DFT results

When Sc on In's site in zinc-blende InSb [F-43m] is calculated with DD-RSH-CAM, the distance from the Sc atom to its nearest neighbour, Sb (charge 0) is 2.83 Å and the displacement of the Sc atom from the lattice site (charge 0) is 0.13 Å.